Simulation summary

[LAK on r2SCAN geometries] amorphous InGaZnO4 of low density (5.53 g/cm³), In atom (bonded to 5 O; 3.59 Å from the defect) at interstitial H (charge -1; as a hydroxyl; nearest metals Zn at 2.4 Å, Zn at 2.5 Å, Zn at 2.7 Å, In at 3.2 Å and Ga at 3.3 Å) (remark: such values missed their lab check, which had only other elements; a learned potential made the glass; it may ionize in a larger cell; metals trap two of the electrons, and in HSE06 such forms are almost never as stable as charge +1; includes a lasting rearrangement of the glass): quadrupole coupling constant C_Q of ¹¹⁵In = 194 MHz